Simulation summary

When a ZrS<sub>2</sub>(0001)/RbTmS<sub>2</sub>(10-14) junction is calculated with r²SCAN+rVV10, the work of separation is 0.306 J/m², the shortest distance across is 3.24 Å and the interface dipole is 0.678 eV.

We ran DFT-r2SCAN on Pd2Si on Ge(111) and found that its interface energy is 0.642 J/m².

We ran r²SCAN+rVV10 on a hexagonal Co(0001)/cubic ZrO<sub>2</sub>(111) junction (remark: this method failed a lab check: work of separation) and found that its work of separation is 1.14 J/m².

We ran DFT-r2SCAN on Sr<sub>2</sub>YO<sub>3</sub> in Immm, orthorhombic and found that its formation energy is -3.0 eV/atom.

When Cd<sub>4</sub>Te<sub>2</sub>SeS in I-4, tetragonal (carriers: holes) is calculated with HSE06 with spin-orbit coupling where it matters, at 300 K, the density-of-states mass of the holes in HSE06 is 0.58 mₑ.

When ZrGeSb in P4/nmm, tetragonal is calculated with r²SCAN+rVV10, the density is 7.54 g/cm³, the energy above competing phases is 2 meV/atom, the cohesive energy is 4.96 eV/atom and the states at Fermi level is 0.31 per eV per atom.

We ran HSE06 with r²SCAN's spin-orbit shift on WTeSe on PbI2 and found that its calculated lower sheet's gap is 2.54 eV and its calculated upper sheet's gap is 1.49 eV.

We ran r²SCAN+rVV10 on a Pt(001)/MgO(110) stack (remark: this method failed a lab check: a work of adhesion's change between two substrates) and found that its work of separation is 2.05 J/m², its work of adhesion (at most twice the metal's surface energy) is 2.05 J/m² and its contact angle is 100 degrees. Measurements on Pt on MgO find a work of adhesion of 1.51 J/m² ((100) face, solid metal particles, ultrahigh vacuum, GISAXS particle shape).

We ran r²SCAN+rVV10 with HSE06 band edges on a NaTmS<sub>2</sub>(0001)/BaSi<sub>2</sub>O<sub>5</sub>(100) junction (remark: 4f levels left out) and found that its valence offset (film less substrate) is 2.29 eV and its conduction offset (film less substrate) is -1.22 eV.

When an amorphous SiO<sub>2</sub>–HfO<sub>2</sub> dielectric stack incorporating a layer of Sn–Ga–O with cation fractions of 75% Sn and 25% Ga is calculated with DFT-r2SCAN (remark: a learned potential made the glass), the threshold shift is 0.114 V, the added thickness is 2.60 Å and the energy per cation from its crystalline oxide is 0.683 eV.

We ran r²SCAN+rVV10 with HSE06 band edges on P63/mmc MoS2(0001) on F-43m ZnTe(110), fit 3 and found that its valence offset (film less substrate) is -0.218 eV and its conduction offset (film less substrate) is -0.805 eV.

When Ba(110) on N-ended Ta2N(−12−11) (ε-Fe2N structure) is calculated with r²SCAN+rVV10, the work of separation is 1.59 J/m², the work of adhesion (at most twice the metal's surface energy) is 0.798 J/m², the contact angle is 0 degrees and the spacing is 1.79 Å.

We ran DFT-r2SCAN on Zr/a-ZrO<sub>2</sub> (remark: a learned potential made the glass) and found that its work function of the parted electrode is 3.43 eV and its unrelaxed work of separation is 4.24 J/m².

We ran r²SCAN+rVV10 with HSE06 band edges on an AgAlSe<sub>2</sub>(110)/SnSe(010) [Cmcm] junction, coincidence cell 2 and found that its valence offset (film less substrate) is -1.07 eV and its conduction offset (film less substrate) is 0.752 eV.

When a Nb<sub>2</sub>Se(001)/Mg(0001) junction is calculated with r²SCAN+rVV10, the work of separation is 1.06 J/m², the shortest distance across is 2.63 Å and the contact potential is -0.226 eV.

When a K<sub>2</sub>Pt(111)/TiO<sub>2</sub>(101) [P4<sub>2</sub>/mnm] junction is calculated with r²SCAN+rVV10 with HSE06 band edges, the valence offset (film less substrate) is 2.67 eV and the conduction offset (film less substrate) is 1.12 eV.

We ran r²SCAN+rVV10 with HSE06 band edges on a tetragonal BaTiO<sub>3</sub>(100)/InP(110) junction and found that its valence offset (film less substrate) is -1.97 eV and its conduction offset (film less substrate) is -0.0640 eV.

When a Rb<sub>2</sub>TeCl<sub>6</sub>(100)/SnO<sub>2</sub>(110) junction is calculated with r²SCAN+rVV10 with HSE06 band edges, the valence offset (film less substrate) is 0.433 eV and the conduction offset (film less substrate) is 0.655 eV.

When a TiAl<sub>3</sub>(112)/TiGa<sub>3</sub>(112) junction is calculated with r²SCAN+rVV10, the work of separation is 3.45 J/m², the shortest distance across is 2.65 Å and the contact potential is 0.0902 eV.

When OsSb/a-ZrO<sub>2</sub> is calculated with DFT-r2SCAN (remark: a learned potential made the glass), the work function of the parted electrode is 4.40 eV and the unrelaxed work of separation is 0.152 J/m².

We ran r²SCAN+rVV10 with HSE06 band edges on a Lu<sub>2</sub>SiO<sub>5</sub>(11-1)/CaGa<sub>2</sub>As<sub>2</sub>(10-14) junction and found that its valence offset (film less substrate) is -5.44 eV and its conduction offset (film less substrate) is 0.671 eV.

We ran r²SCAN+rVV10 with HSE06 band edges on V(110) on TiO2(101) (rutile structure) and found that its electron barrier is 0.439 eV.

When P63/mmc Ti(0001) on 6H SiC(10-10) is calculated with r²SCAN+rVV10 (remark: this method failed a lab check: work of separation), the work of separation is 5.22 J/m².

We ran r²SCAN+rVV10 on P4/mmm TaRu(101) on P-3m1 Hf2N2S(0001) and found that its shortest distance across is 2.04 Å and its interface dipole is 0.309 eV.

We ran r²SCAN+rVV10 with HSE06 band edges on a TiS<sub>3</sub>(001)/Ag<sub>2</sub>SO<sub>4</sub>(111) junction and found that its valence offset (film less substrate) is 0.415 eV and its conduction offset (film less substrate) is -1.66 eV.

We ran r²SCAN+rVV10 on a CoSi(110)/rhombohedral GeTe(11-20) junction and found that its shortest distance across is 2.37 Å and its interface dipole is 0.0853 eV.

When a MgB<sub>9</sub>N(0001)/FeBO<sub>3</sub>(0001) junction is calculated with r²SCAN+rVV10 with HSE06 band edges, the valence offset (film less substrate) is 1.86 eV and the conduction offset (film less substrate) is 0.480 eV.

When Im-3m Na(110) on I4/mcm Nb5Ge3(101) is calculated with r²SCAN+rVV10, the work of separation is 1.24 J/m², the shortest distance across is 2.85 Å and the contact potential is -1.20 eV.

When a MgSiAs<sub>2</sub>(110)/ZrGeTe<sub>4</sub>(010) junction is calculated with r²SCAN+rVV10 with HSE06 band edges, the valence offset (film less substrate) is -0.948 eV and the conduction offset (film less substrate) is 0.170 eV.

We ran r²SCAN+rVV10 on a NaI(100)/CuGaS<sub>2</sub>(110) junction, coincidence cell 2 and found that its work of separation is 0.251 J/m², its shortest distance across is 2.78 Å and its interface dipole is -1.00 eV.

When calcite-type AlBO3 in R-3c is calculated with DFT-r2SCAN, the net magnetic moment is 0.0 μB/atom.

When Sb(0001) on LaAlO3(10−14) (rhombohedral perovskite structure) is calculated with r²SCAN+rVV10, the spacing is 2.58 Å.